First-principles data

Compound  Space group  Case  Theory  Calculated bandgap [eV]
ZrNiSi  P63mc, #186  (11-20) slab, 6.0 Å film  HSE12s  0.00
ordered ScP0.5As0.5  P63/mmc, #194  -  PBEsol  0.00
SrS3  -  (100) film, about 13 Å thick, with Te for the outermost S  LDA  1.20
MgY2Cu2  P4/mbm, #127  (100) slab, 11.4 Å film  HSE06  0.00
W2Cr  I4/mmm, #139  (001) slab, 13.7 Å film  HSEsol  0.00
UCuSb2  P4/nmm, #129  (100) slab, 4.3 Å film  rMS-RPBEl  0.00
CaLa2Ni4Ga2  C2/m, #12  (010) slab, 4.1 Å film  HSE06  0.00
Ru2Rh2Co5  Imm2, #44  -  PBEsol  0.00
NaCl-type barium polonide  -  -  HSE06  2.09
KLuO2  P63/mmc, #194  (11-20) slab, 8.4 Å film  HISS+SOC  3.49
Zr3Ru4Ga  C2/m, #12  -  HSE06  0.00
La3Y2ScO6  C2/m  -  HSE06  0.00